First-principles data

When the gas-phase reaction Zr(NEtMe)4 → Zr(NEtMe)3 + NEtMe is calculated with PBE0-D3(BJ), the d(Zr-N) to the leaving ligand in the reactant is 2.067 angstrom, the total bond order to the leaving ligand (Wiberg-Mayer analysis) is 0.92, the relaxed force constant of the bond that breaks is 260 N/m, the Bader charge of the leaving ligand in the reactant is -0.60 e and the vertical electronic dissociation energy (unrelaxed fragments) is 397 kJ/mol.
We ran PBE0-D3(BJ) on the gas-phase reaction Zr(NH2)(NMe2)3 → Zr(NMe2)3 + NH2 and found that its d(Zr-N) to the leaving ligand in the reactant is 2.070 angstrom, its total bond order to the leaving ligand (Wiberg-Mayer analysis) is 0.95, its relaxed force constant of the bond that breaks is 262 N/m, its Bader charge of the leaving ligand in the reactant is -0.65 e and its vertical electronic dissociation energy (unrelaxed fragments) is 437 kJ/mol.